Simulation summary

Zr₃Ru₂Si₄ [#12] | r2SCAN-L | heat of formation: -0.77 eV/atom
MnPd₄ [#2] | PET-OMat-S (machine-learned potential) | heat of formation: -0.19 eV/atom
SnSSe [#6] | rev-vdW-DF2 | heat of formation: -0.42 eV/atom
Nb₄W₃Mo₂ [#164] | DFT (PBEsol) | heat of formation: -0.09 eV/atom